Simulation summary

InScYN₃ in I4mm; PBEsol; calculated bandgap energy: 0.6 eV